{"compound": "zinc oxide", "system": "Ni_i center, charge state +2, 2 unpaired electrons, free-carrier scattering neglected, defect concentration 1 × 10²⁰ cm⁻³", "method": "PBEsol (partly with r2SCAN force constants) + T-matrix and Boltzmann transport", "remark": "the same calculation in r2SCAN missed its lab check on dopants that give free carriers; the defect's scattering is probably a little low; leaves out scattering by the defect's spin or reorientation", "mean phonon-defect scattering rate (1.5 THz) [ns⁻¹]": 5.0, "mean phonon-defect scattering rate (2 THz) [ns⁻¹]": 47, "mean phonon-defect scattering rate (3 THz) [ns⁻¹]": 84, "mean phonon-defect scattering rate (4 THz) [ns⁻¹]": 89}
{"compound": "bare amorphous Al2O3", "system": "one impact of a neutral 50 eV Ar atom, incidence: normal, impact parameters: 0.83 Å (O, 1.5 Å deep) and 1.21 Å (Al, 1.9 Å deep), slab temperature: 0 K, depth origin: topmost host atom, positive downward", "method": "r2SCAN molecular dynamics", "remark": "one trajectory, not a mean; a learned potential made the glass", "gain in potential energy (at 0.8 fs) [eV]": -0.02, "gain in potential energy (at 5 fs) [eV]": 0.20, "gain in potential energy (at 9.2 fs) [eV]": 2.09, "gain in potential energy (at 13.5 fs) [eV]": 9.58, "gain in potential energy (at 17.1 fs) [eV]": 15.31, "gain in potential energy (at 19.1 fs) [eV]": 16.39}
{"compound": "the reaction AlHF* → AlH* + F* on Pt(111)", "method": "optB88-vdW//rev-vdW-DF2", "remark": "the same calculation in rev-vdW-DF2 missed its lab check; the saddle has no imaginary mode on a rigid slab", "activation barrier from the adsorbed reactant [eV]": 1.64}
{"compound": "Mo", "space_group": "Im-3m", "system": "cleavage through a sheet of Bi on Mo sites in the (100) plane, 2.52 Bi per nm² or 1 per 4 primitive cells of the plane, neutral cell, cut between atomic planes 1.58 Å apart", "method": "r2SCAN", "remark": "r2SCAN probably overstates the clean faces' magnetism", "largest atomic magnetic moment (at a rigid opening of 2.2 Å) [μB]": 0.47, "largest atomic magnetic moment (rigidly separated, far apart) [μB]": 0.53}
{"compound": "bare (100)-oriented copper surface", "system": "N atom (bonded to 2 H and C, and to Cu of the surface) of intact adsorbed aniline, areal coverage of 0.99 per square nanometer", "method": "RPBE ΔSCF on r2SCAN+rVV10 geometries", "remark": "its lab check passed, but had no case like this", "core-level N 1s binding energy (from the Fermi level, calibrated to one measured line) [eV]": 400.50}
{"compound": "H at an O vacancy site in amorphous Sn Zn oxide with Sn and Zn in the atomic ratio 1:1", "system": "mean across sites", "method": "HSE06 (relaxed in HSE06)", "remark": "a learned potential made the glass; not checked against measurements", "reaction energy per H of filling the vacancy from H2 gas (negative if favourable) (charge 0 when empty and +1 when filled, Fermi level at the conduction band minimum) [eV]": -0.05, "reaction energy per H of filling the vacancy from H2 gas (negative if favourable) (charge +2 when empty and +1 when filled, Fermi level at the conduction band minimum) [eV]": -0.48}
{"compound": "Al(N(CH3)2)I adsorbed on Al/Cu-terminated η2-CuAl(001) (axes b < c < a)", "method": "r2SCAN+rVV10//rev-vdW-DF2", "remark": "the same calculation in rev-vdW-DF2 missed its lab check", "formation energy (against Al(s), CH4(g), NH3(g), HI(g) and H2(g)) [eV]": -1.26}
{"compound": "the product complex of the gas-phase ligand exchange RuH(O)F3 + BH3 → RuH2(O)F2 + BH2F", "system": "singlet", "method": "ωB97M-V//ωB97X-D3(BJ)", "remark": "not checked against measurements; a species has a lower, rearranged form", "enthalpy at 298 K relative to the separated reactants [kJ/mol]": -215.0}
{"compound": "reaction NiCp2* → Ni(Cp)* + (Cp)* on Ni/Si-terminated NiSi(111) precovered with 2.6 N(CH3)2 per nm²", "system": "1.54 nm² of surface per periodic cell", "method": "optB88-vdW//rev-vdW-DF2", "remark": "the same calculation in rev-vdW-DF2 missed its lab check on clean surfaces' barriers; any barrier to entering the layer is left out; only an estimate, as no saddle converged", "energy of the transition state relative to the gas-phase reactant [eV]": 0.03}
{"compound": "near-interfacial O vacancy in the HfO2/GaAs(001) heterostructure (Ga-terminated substrate)", "system": "1.1 Å into the amorphous HfO2 from interface 2, the lower cation-terminated (001) face of GaAs against HfO2, at a site bonded to 1 Ga + 2 Hf", "method": "HSE06", "remark": "one site in one model", "net spin moment (charge state 0) [μB]": 0.00, "shortest distance across the vacancy, Ga-Hf (charge state 0) [Å]": 3.18}
{"compound": "HfSiO4 glass", "system": "reaction Si-O + NH3 → Si-NH2 + H-O of one molecule with one Si-O bond, product structure for a typical bond of length 1.59 Å, where the Si under attack has 4 O neighbors and the departing O has 1 Si and 1 Hf, at 157° to the bond", "method": "r2SCAN+rVV10", "remark": "a learned potential made the glass; other bonds change too; the attacked bond doesn't fully break", "Bader charge of the attacked Si [e]": 3.20, "Bader charge of the leaving O [e]": -1.40, "Bader charge of the molecule's N [e]": -1.57, "Bader charge of the transferred H [e]": 0.64}
{"compound": "SiMe4 adsorbed on aminated monoclinic HfO2(001), with 3.8 bridging NH2 and 3.8 bridging OH per nm²", "system": "molecular adsorption, coverage 0.95 nm⁻²", "method": "r2SCAN+rVV10", "remark": "the surface is metastable, as it has a lower form", "net Bader charge on the adsorbate [e]": -0.01, "vacuum level shift on adsorption [eV]": -0.06}
{"compound": "germanium", "system": "nearest-neighbor Ga_Ge–V_Ge pair, lattice parameters fixed at measured values, defect charge -2, total spin 1/2, approximate point group Cs", "method": "r2SCAN on HSE06 geometries", "remark": "probably depends on the cell's size; sensitive to the k-mesh", "net spin on all the Ga atoms [electrons]": 0.00, "net spin on all the Ge atoms [electrons]": 1.00}
{"compound": "RuO3(OH)* dissociation into RuO3* and OH* on the Al/Ru-terminated RuAl(110) surface", "method": "harmonic transition-state theory on rev-vdW-DF2", "remark": "this method missed its lab check on barriers; further bonds break past the saddle", "log10 of the forward rate constant in s⁻¹ (200 °C)": 11.5, "log10 of the forward rate constant in s⁻¹ (300 °C)": 11.7, "log10 of the forward rate constant in s⁻¹ (400 °C)": 11.8, "log10 of the backward rate constant in s⁻¹ (300 °C, per site at unit coverages)": 9.6}
{"compound": "CH3Cl adsorbed on the ZrAl3(110) surface, D0₂₃ structure, Al-terminated", "method": "r2SCAN+rVV10//rev-vdW-DF2", "remark": "the same calculation in rev-vdW-DF2 missed its lab check", "adsorption energy (negative if bound) [eV]": -0.38, "formation energy (against CH4(g), HCl(g) and H2(g)) [eV]": 0.56}
{"compound": "PtF6* → PtF5* + F* on Si-terminated PtSi(011) (b < a < c) with 5.7 Cl nm⁻² preadsorbed", "system": "1.58 nm² of surface per periodic cell", "method": "harmonic transition-state theory on r2SCAN+rVV10//rev-vdW-DF2", "remark": "the same calculation in rev-vdW-DF2 missed its lab check on clean surfaces' barriers; the surface itself rearranges; the layer rearranges into a higher form than its reference, and a lower one may exist; an adsorbed state may be short-lived; no saddle, as the path falls straight to the products; may be too fast, as any rise to the separated fragments isn't counted; further bonds break past the saddle", "log10 of the forward rate constant in s⁻¹ (200 °C)": 12.7, "log10 of the forward rate constant in s⁻¹ (300 °C)": 12.7, "log10 of the forward rate constant in s⁻¹ (400 °C)": 12.8}